Calculated properties

amorphous In-Ga-Zn oxide (In:Ga:Zn = 2:1:1), O atom (bonded to 2 In and 1 Ga; to 2 In and 2 Ga without the defect; 3.31 Å from the defect) at an O vacancy holding one H (charge -1; as H on metal; the missing O was bonded to 1 In, 1 Ga and 1 Zn; nearest metals Zn at 1.9 Å, In at 2.2 Å, Ga at 2.4 Å, Ga at 3.0 Å and Ga at 3.4 Å); r2SCAN meta-GGA (remark: not checked against measurements; a learned potential made the glass; metals trap two of the electrons, and in HSE06 such forms are almost never as stable as charge +1; includes a lasting rearrangement of the glass; without the cell's charged background, about 0.2 eV higher per unit of positive charge; with the core hole its sign may differ); O 1s binding energy shift in the initial-state approximation, relative to the O mean in the pristine film -0.26 eV; change in the atom's initial-state O 1s binding energy on introducing the defect -0.15 eV
a regular Al-O bond near the interface of Al2O3 on Al0.25Ga0.75N(0001), 1.6 Å into the amorphous Al2O3 from interface 1, the Ga face, (0001), of Al0.25Ga0.75N against Al2O3, total charge 0, reaction: Al-O + H2 → Al-H + H-O; r2SCAN meta-GGA (remark: one path at one site in one model; the end is hardly a minimum; not checked against measurements); barrier height for the reverse reaction 0.01 eV; reaction energy (negative = exothermic) 0.37 eV